{"formula": "ZnTi₅N₆ (zinc titanium nitride)", "sg": "C2/m", "xc": "r²SCAN, Reuss's bound at 300 K", "r2SCAN Reuss-averaged bulk modulus at 300 K [GPa]": 265.6}
{"formula": "Ga₂Te₃ (gallium sesquitelluride)", "sg": "Cc", "xc": "Boltzmann equation in r²SCAN", "relative coherence contribution to the lattice thermal conductivity at 300 K (BTE, r2SCAN) [%]": 2.00, "ratio of maximum to minimum directional lattice thermal conductivity at 300 K from the Boltzmann transport equation with the r2SCAN functional": 1.44, "r2SCAN BTE phonon thermal conductivity κph in the direction of poorest heat conduction at 300 K [W/mK]": 2.67, "average relative linewidth ⟨Γ/ω⟩ at 300 K from the r2SCAN phonon Boltzmann equation [%]": 1.10, "lattice thermal conductivity (κxx + κyy + κzz)/3 at 300 K (r2SCAN, BTE) [W/mK]": 3.26, "isotropically averaged lattice contribution to the thermal conductivity for a crystallite size of 20 nm at 300 K (DFT, r2SCAN) [W/mK]": 1, "measured": "Ga2Te3 (sphalerite, F-43m): thermal conductivity = 1.4 W/(m K) (approximate)"}
{"formula": "AgSnSe2", "sg": "I41/amd", "xc": "r²SCAN+rVV10", "formation energy per atom [eV/atom]": -0.33, "measured": "AgSnSe2 (cubic, Fm-3m): formation enthalpy = -124.9 kJ/mol (298 K, saturated solid solution based on AgSnSe2, extrapolated from 483-583 K, galvanic cell EMF)"}
{"formula": "t-lanthanum orthovanadate", "xc": "strained cells' stresses (r²SCAN)", "input longitudinal modulus for the AMSET calculation [GPa]": 162}
{"formula": "intermetallic ZrIn₃", "sg": "I4/mmm", "xc": "r²SCAN", "magnetic moment [Bohr magnetons per atom]": 0.00}
{"formula": "ordered Hg₀.₂Zn₀.₈Se", "sg": "R3m", "xc": "r²SCAN's bands fitted to HSE06's (with spin-orbit coupling)", "energy gap Eg of the band structure used, at the HSE06+SOC level [eV]": 1.14}
{"formula": "Bi₂FeS₄ (bismuth iron sulfide)", "sg": "Pnma", "xc": "r²SCAN", "bulk elastic modulus [GPa]": 37}
{"formula": "BaSnSb₂ (barium tin antimonide)", "sg": "Pnma", "case": "(100) face", "xc": "r²SCAN+rVV10", "specific surface energy [J/m^2]": 0.40}
{"formula": "vanadium(IV) oxide(M1)", "case": "temperature: 300", "xc": "HSE", "4ph share of the total scattering rate of heat-carrying phonons at 300 K (HSE06 phonon BTE) [%]": 8.4, "mean free path above which phonons carry half of the heat at 300 K (Boltzmann transport, HSE06) [nm]": 9.3}
{"formula": "ScTiAs (scandium titanium arsenide)", "sg": "P4/nmm", "xc": "r²SCAN", "formation energy per atom [eV/atom]": -1.12}
{"formula": "monoclinic nickel tungsten oxide(11-1)", "xc": "r²SCAN", "specific surface energy [J/m^2]": 0.91}
{"formula": "intermetallic PaRhAl₅", "sg": "P4/mmm", "xc": "r²SCAN", "density ρ [g/cm^3]": 6.11, "energy above the lowest-energy combination of other phases [meV atom⁻¹]": -16, "cohesive energy Ec [eV/atom]": 4.82, "N(EF) [per eV per atom]": 0.68}
{"formula": "NdAlGe (neodymium aluminum germanide)", "sg": "I4₁md", "xc": "r²SCAN", "density ρ [g/cm^3]": 6.07, "energy above the lowest-energy combination of other phases [meV atom⁻¹]": -61, "N(EF) [per eV per atom]": 0.05}
{"formula": "intermetallic Sc₃Zn₂Al(110)", "sg": "Cmmm", "xc": "r²SCAN+rVV10", "specific surface energy [J/m^2]": 1.74}
{"formula": "ordered ZnTe₀.₅Se₀.₅", "sg": "P-4m2", "xc": "full matrix elements in PBEsol, on HSE06's bands", "electron mobility calculated with full electron–phonon matrix elements [cm²/Vs]": 920}
{"formula": "TaIBr₄", "sg": "Pmmn", "xc": "HSEsol", "formation energy per atom [eV/atom]": -0.89}
{"formula": "antipovite (Cu₅O₂(PO₄)₂)", "xc": "r²SCAN+U", "modulus of rigidity [GPa]": 41, "modulus of elasticity [GPa]": 105}
{"formula": "Cs2MnCl4", "sg": "I4/mmm", "xc": "r²SCAN+U+rVV10", "bulk elastic modulus [GPa]": 24}
{"formula": "Ca₂MnS₃ (calcium manganese sulfide)", "sg": "Pnma", "xc": "Boltzmann equation in r²SCAN+rVV10", "relative coherence contribution to the lattice thermal conductivity at 300 K (BTE, r2SCAN) [%]": 14.74, "average relative linewidth ⟨Γ/ω⟩ at 300 K from the r2SCAN phonon Boltzmann equation [%]": 2.14}
{"formula": "Ga₂GeSe", "sg": "I-42d", "xc": "Boltzmann equation in r²SCAN+rVV10", "ratio of maximum to minimum directional lattice thermal conductivity at 300 K from the Boltzmann transport equation with the r2SCAN functional": 1.06, "r2SCAN BTE phonon thermal conductivity κph in the direction of poorest heat conduction at 300 K [W/mK]": 10.25, "r2SCAN+vdW average phonon linewidth-to-frequency ratio at 300 K [%]": 1.1, "lattice thermal conductivity (κxx + κyy + κzz)/3 at 300 K (r2SCAN, BTE) [W/mK]": 10.63}
{"formula": "NdPt₂B (neodymium platinum boride)", "sg": "P6₂22", "xc": "r²SCAN with the coupling to phonons", "γ (r2SCAN) [mJ/(mol K²)]": 3.01}
{"formula": "Ti₅Ge₂C₃", "sg": "R-3m", "case": "spin-orbit: if heavy", "xc": "r²SCAN", "r2SCAN resistivity of a square wire of width 8 nm at 300 K, including any spin-orbit correction [μΩ-cm]": 26.1}
{"formula": "SiSe₂ (silicon(IV) selenide)", "sg": "I-42d", "xc": "HSE06, with r²SCAN's spin-orbit correction", "calculated photodiode band gap [eV]": 3.36}
{"formula": "intermetallic CaScRh₂", "sg": "P4/mmm", "xc": "r²SCAN", "bulk elastic modulus [GPa]": 102}